Computed values

r2SCAN gives a neutral Sr vacancy in Sr$_2$Pd$_4$GeBi$_3$ (P$\bar{4}$m2, no. 115) (30-atom supercell) an average nearest-neighbor outward relaxation at the defect site of 0.011 angstrom and a largest displacement of a host atom of 0.294 angstrom.
r2SCAN predicts that a neutral Ga vacancy (site 7 of 7) in Ga$_7$P$_2$Sb$_5$ (Cm, no. 8) (42-atom supercell) has an average nearest-neighbor outward relaxation at the defect site of -0.483 angstrom and a largest displacement of a host atom of 2.071 angstrom.